Calculations on Sr2Cu7AgAs4 (space group Cc, no. 9) (far pair) with SevenNet-l3i5 (machine-learned potential) yield a binding energy E_b of the defect pair (negative for attraction) of 0.060 eV.
Calculations on HfTi5Ga6 (space group Immm, no. 71) with DFT-HSE06 yield a DOS within ~0.4 eV of E_F of 0.474 states/eV per atom.
Calculations on a neutral missing O atom (5-fold site) in Fr2TlTaO4 (space group Imm2, no. 44) (32-atom cell, from the pure elements) with DFT-PBEsol (remark: doubtful: the cell isn't fully relaxed) yield an E_form of 5.18 eV.
With DFT-r2SCAN, we obtain for Y substituting for Te in gamma-TeO2 (space group P212121) (1 in 8) a substitution energy E_sub of -5.93 eV.